Simulation summary

At the HSE06 level, the point defect Mo_i in diamond cubic elemental silicon [No. 227] (charge +1, spin 1/2, about C3v symmetry, nucleus: Si with 4 Si at 2.36 to 2.37 Å, 5.93 Å from the atom with the most spin, mean of 3 alike) (remark: sensitive to the k-mesh; the isotropic part lacks core polarization) shows a principal ²⁹Si hyperfine value (smallest in size) of -5.29 MHz, a principal ²⁹Si hyperfine value (middle in size) of -5.34 MHz and a principal ²⁹Si hyperfine value (largest in size) of -8.42 MHz.